Computed values

ZnInGaO4 (R3m), As on Zn's site, ordered model, charge +3 / DFT-PBEsol (remark: its small supercell probably lowers the symmetry) / separation between the arsenic atom and each of its 3 nearest oxygen atoms 1.74 Å / radial force constant k_r between As and each of its 3 nearest O neighbours 20.5 eV/Å² / 4th shortest As–O interatomic distance 1.76 Å / As–O stretching force constant for the 4th nearest O atom 16.8 eV/Å² / 5th shortest As–O interatomic distance 2.44 Å / As–O stretching force constant for the 5th nearest O atom -3.1 eV/Å²
corundum (Al2O3), As_Al defect, q = -2, As displaced from the lattice site after relaxation / DFT-PBEsol / interatomic distance from As to each of its 3 nearest O among the neighbours of As and of its original site 2.00 Å / k_stretch(As–O) for the 3 nearest O neighbouring As or its starting site 7.3 eV/Å² / As–O distance (4th to 6th nearest O among the neighbors of As and of its initial site) 2.77 Å / As–O stretching force constant for the 4th to 6th nearest O among the neighbors of As and of its initial site 1.5 eV/Å²